Formula & Case & Theory & Remark & Quadrupole coupling C_Q of ⁷¹Ga [MHz] & Field-gradient asymmetry η \\
\hline
a-Ga-Zn-O (cation ratio Ga:Zn = 5:1) & Ga atom (bonded to 6 O; 3.61 Å from the defect) at an O vacancy with one H 4.0 Å away (charge +1; as H on metal; the missing O was bonded to 3 Ga; the metals nearest to the vacant site are Ga at 1.7 Å, Ga at 2.1 Å, Ga at 2.4 Å, Ga at 3.0 Å and Ga at 3.4 Å) & r²SCAN & such values missed their lab check; a learned potential made the glass; includes a lasting rearrangement of the glass & 19.1 & 0.40 \\